Simulation summary

crystal	space group	case	method	remark	result
VWRhPt	Pmmm	Cu substituting for Pt, 1 in 8	r²SCAN	-	density of states N(E) averaged over approximately EF ± 0.4 eV 0.625 states/eV per atom
Au₄GaSr₂Zn₃	P4̄m2, no. 115	neutral Zn-on-Au antisite (site 1 of 3), 30-site supercell	r²SCAN	-	density of states N(E) averaged over approximately EF ± 0.4 eV 0.404 states/eV per atom
GaMg₆O₈	Fm3̄m, no. 225	neutral Mg vacancy defect, 30-site supercell	r²SCAN	-	density of states N(E) averaged over approximately EF ± 0.4 eV 0.732 states/eV per atom
Co₄Rh₃	I4/mmm, no. 139	substitutional Ni on the Co site (site 2 of 2), 1 out of 20	r²SCAN	-	density of states N(E) averaged over approximately EF ± 0.4 eV 1.053 states/eV per atom; electron spin polarization in an energy window around EF -40.80 %; net spin magnetisation per cell 47.71 μB; largest atomic spin magnetic moment 2.010 μB
Nb3Rh7	P-1	neutral N interstitial, 30-atom cell	LDA	-	density of states N(E) averaged over approximately EF ± 0.4 eV 0.679 states/eV per atom
N₄NbTiW₂	Amm2, no. 38	neutral W vacancy defect (site 2 of 2), 24-site supercell	WC	-	density of states N(E) averaged over approximately EF ± 0.4 eV 0.240 states/eV per atom
CrFe8Ga3	P1	far pair	PBEsol	doubtful	density of states N(E) averaged over approximately EF ± 0.4 eV 0.923 states/eV per atom; electron spin polarization in an energy window around EF -1.18 %; net spin magnetisation per cell 29.59 μB; largest atomic spin magnetic moment 2.157 μB; energy change ΔE on forming the pair from isolated defects 0.147 eV
PtIrGeSi3	Cm	-	SOGGA	-	density of states N(E) averaged over approximately EF ± 0.4 eV 0.224 states/eV per atom
Nb₂Pt₃S₆Se₄	P3m1, no. 156	substitutional Ta on the Nb site (next to 6 S), 1 out of 6	r²SCAN+rVV10	-	density of states N(E) averaged over approximately EF ± 0.4 eV 0.277 states/eV per atom
Ga₂Mg₃PdY₃	P31m, no. 157	neutral Mg-on-Ga antisite, 27-site supercell	OFR2	-	density of states N(E) averaged over approximately EF ± 0.4 eV 0.734 states/eV per atom
HfMgPdZr	P4mm, no. 99	substitutional Ta on the Hf site, 1 out of 8	HISS	-	density of states N(E) averaged over approximately EF ± 0.4 eV 0.423 states/eV per atom
Ca₃MgPd₈	R3m, no. 160	-	PBEsol	-	density of states N(E) averaged over approximately EF ± 0.4 eV 0.599 states/eV per atom
Ge₄Sn	Imma, no. 74	substitutional Ga on the Sn site, 1 out of 6	PBEsol	-	density of states N(E) averaged over approximately EF ± 0.4 eV 0.128 states/eV per atom
TiMo2GaC2	P63/mmc	Zn substituting for Ga, 1 in 8	r²SCAN+D3(BJ)-ATM	-	density of states N(E) averaged over approximately EF ± 0.4 eV 0.395 states/eV per atom
CoNb₃Sb	P2₁/m, no. 11	-	HSE06	-	density of states N(E) averaged over approximately EF ± 0.4 eV 0.473 states/eV per atom
ScPt6Al	P4/mmm	-	rev-vdW-DF2	-	density of states N(E) averaged over approximately EF ± 0.4 eV 0.560 states/eV per atom